Simulation summary

Formula & Space group & experimental value & Method & Density [g/cm³] & Energy above competing phases [meV/atom] & Cohesive energy [eV/atom] \\
\hline
AgI & P3m1, trigonal & AgI (iodyrite, P63mc): density 5.7 g/cm³ (calculated from X-ray cell); AgI (phase not stated): cohesive energy 108.3 kcal/mol & r2SCAN+rVV10 & 6.18 & 40 & 2.54 \\